Relaxed structures from a DFT study of cleavage through a sheet of Be on Mo sites in the (100) plane of Mo (Im-3m); 2.52 Be per nm² or 1 per 4 primitive cells of the plane, neutral cell, cut between atomic planes 1.58 Å apart

They can include metastable forms, forms that only their symmetry keeps from distorting, and reference structures, such as a clean host or a free molecule. Many lattices were held, and may come from another functional. Learned potentials proposed many of the starting structures, and made any amorphous part.

A slab (1 Be and 39 Mo atoms), relaxed in r2SCAN with the first 8 atoms held:
40
Lattice="6.3028 0 0 0 6.3028 0 0 0 26.7" pbc="T T F"
Mo 1.576 1.576 12.553
Mo 4.727 1.576 12.553
Mo 1.576 4.727 12.553
Mo 4.727 4.727 12.553
Mo 0 0 14.128
Mo 3.152 0 14.128
Mo 0 3.151 14.128
Mo 3.152 3.151 14.128
Mo 1.402 1.402 6.363
Mo 4.9 1.744 6.364
Mo 4.554 4.554 6.367
Mo 1.745 4.9 6.364
Mo 3.16 0.008 7.796
Mo 3.139 3.139 7.793
Mo 0.008 3.16 7.796
Mo 6.294 6.293 7.798
Mo 1.572 1.571 9.407
Mo 4.729 1.576 9.408
Mo 1.577 4.729 9.408
Mo 4.725 4.724 9.407
Mo 3.149 3.148 10.954
Mo 6.301 3.15 10.961
Mo 3.151 6.301 10.961
Mo 6.301 6.3 10.966
Mo 1.579 1.578 15.724
Mo 4.729 1.573 15.724
Mo 1.573 4.729 15.724
Mo 4.726 4.726 15.721
Mo 6.299 3.157 17.249
Mo 3.157 6.299 17.249
Mo 6.299 6.299 17.245
Mo 3.156 3.156 17.293
Mo 1.571 1.571 18.882
Mo 4.731 1.568 18.907
Mo 1.568 4.73 18.907
Mo 4.728 4.728 18.911
Be 3.122 3.121 20.026
Mo 3.155 0.127 20.244
Mo 0.128 3.154 20.244
Mo 6.208 6.207 20.26

A periodic cell of the crystal with a sheet of the guest (BeMo39), relaxed in r2SCAN with its height free:
{"group": "P4/mmm", "cell": {"a": 6.303, "c": 15.685}, "sites": [["Be", "1d", 0.5, 0.5, 0.5], ["Mo", "1b", 0, 0, 0.5], ["Mo", "2e", 0, 0.5, 0.5], ["Mo", "2g", 0, 0, 0.1007], ["Mo", "2g", 0, 0, 0.3007], ["Mo", "2h", 0.5, 0.5, 0.1013], ["Mo", "2h", 0.5, 0.5, 0.3049], ["Mo", "4i", 0, 0.5, 0.1002], ["Mo", "4i", 0, 0.5, 0.3007], ["Mo", "4j", 0.25, 0.25, 0], ["Mo", "8r", 0.2494, 0.2494, 0.4007], ["Mo", "8r", 0.2501, 0.2501, 0.2007]]}
